Formula, Symmetry, System, Functional, Remark, Result
amorphous GeSe2 with one added Mo atom, -, "charge q = +3, E_F − E_VBM = E_g/2, mean of the per-cell minimum-energy sites", DD-PBE0 on r2SCAN geometries, not checked against measurements; a learned potential made the glass; the guest binds to a flaw of the glass in some cells; the glass settled further in some cells, solution energy referenced to the isolated Mo atom -3.24 eV
"interstitial metal atom, Ni, in a-SiN:H with hydrogen concentration of 20 at.%", -, "charge q = +2, E_F − E_VBM = E_g/2, mean of the per-cell minimum-energy sites", r2SCAN+rVV10 on r2SCAN geometries, not checked against measurements; the glass is a bond-switching model; the guest binds to a flaw of the glass in some cells, insertion energy relative to bulk Ni 2.95 eV; solution energy referenced to the isolated Ni atom -1.90 eV
amorphous WN with one added Hf atom, -, "relaxed from the largest voids, site-averaged", DFT-r2SCAN, not checked against measurements; a learned potential made the glass; the glass settled further at some sites, insertion energy relative to bulk Hf -2.19 eV
cubic molybdenum (Mo), "Im-3m, no. 229", substitutional Al (Al_Mo), DFT-r2SCAN, not checked against measurements, E_sol(Al) vs. bulk Al -0.64 eV
cubic nickel (Ni), "Fm-3m, no. 225", "one helium atom captured by a single vacancy, ferromagnetic, He next to 12 Ni, including the vacancy's formation, He taken from He gas", PBEsol on rescaled RPBE geometries, not checked against measurements, E_sol (no ZPE) 3.47 eV; heat of solution with the ZPE correction calculated in RPBE 3.55 eV
an extra Sb atom in amorphous Al2O3, -, "charge +1, Fermi level at mid-gap, mean over cells' lowest sites", HSE06 on r2SCAN geometries, not checked against measurements; a learned potential made the glass, solution energy referenced to the isolated Sb atom 0.12 eV
an extra Rb atom in organosilicate glass (SiCOH) with two methyl groups to three Si, -, "charge +1, Fermi level at mid-gap, mean over cells' lowest sites", DD-PBE0 on r2SCAN geometries, not checked against measurements; the glass is a bond-switching model, solution energy referenced to the isolated Rb atom -3.24 eV
tetragonal titanium trialuminide (TiAl3), "I4/mmm, no. 139", "Si replacing Al (Si_Al), energetically preferred inequivalent site, rich-limit μ set by the bulk elements or by vacancies forming spontaneously, secondary compounds excluded", DFT-r2SCAN, not checked against measurements, "Si impurity formation energy in the Ti-rich limit, referenced to bulk Si -0.73 eV; Si impurity formation energy in the Al-rich limit, referenced to bulk Si -0.15 eV"
organosilicate glass (SiCOH) with 25% of the bridging O atoms replaced by CH2 (Si32C16O48H32 supercell), -, "one CO molecule, most favorable site in one cell, center to nearest glass atom 2.76 Å before insertion, shortest contact after insertion 2.49 Å for O–H", r2SCAN on r2SCAN+rVV10 geometries, not checked against measurements; the glass is a bond-switching model, "solution energy E_sol (gas-phase reference, negative = bound) -0.07 eV"
an extra Cu atom in organosilicate glass (SiCOH) with one methyl group to each Si, -, "charge 0, mean over cells' lowest sites", PBEsol on r2SCAN geometries, not checked against measurements; the glass is a bond-switching model, insertion energy relative to bulk Cu 3.51 eV; solution energy referenced to the isolated Cu atom -0.57 eV
cubic titanium nitride (TiN), "Fm-3m, no. 225", Mn replacing N (Mn_N), optB86b-vdW on r2SCAN geometries, not checked against measurements, "defect formation energy of dissolved Mn, chemical potentials set by bulk Mn and N2 7.54 eV"
single interstitial La atom in a-SiOCN:H with 11% H, -, "charge q = +1, E_F − E_VBM = E_g/2, mean of the per-cell minimum-energy sites", PBEsol on r2SCAN geometries, not checked against measurements; the glass is a bond-switching model, insertion energy relative to bulk La -1.98 eV; solution energy referenced to the isolated La atom -6.72 eV